Formula & Space group & System & Method & Remark & Result \\
\hline
Nb2TiCdO8 & #3 & - & r²SCAN & - & elastic shear modulus 59 GPa; E 158 GPa \\
Ni6Si2B & P-62m & (11-21) surface & the study of adsorption in HSE06 (starting from r2SCAN's structures) & - & Cl adsorption energy (HSE06) -1.451 eV \\
weberite-type CrNiAg2F7 & #74 & - & r2SCAN+U & - & formation energy from the elements -2.19 eV atom⁻¹ \\
GaZnBa & #187 & - & r2SCAN+rVV10 & - & bulk modulus K 39 GPa \\
CrMo8 & #139 & - & r2SCAN+rVV10 & - & largest local moment 1.22 μ_B; μ_0M_s 0.00 T; absolute DOS spin polarization at E_F 0.00 %; energy of the lowest non-ferromagnetic order relative to the ferromagnetic state -30 meV per magnetic atom \\
Nb2SrBa3O9 & #176 & (0001) surface plane & HSE06, as a correction to r2SCAN & - & IP (HSE06) 4.28 eV; E_vac − E_C (HSE06) -1.03 eV \\
Ru16SnBi7O48 & #8 & - & r²SCAN & the magnetic order is undecided & net magnetization 0.12 μB/atom \\
In4Sn3O12 & P-1 & interstitial Se & a hydrogen-like model (on r2SCAN's band mass) & a hydrogen-like estimate & donor level below the CBM 0.01 eV \\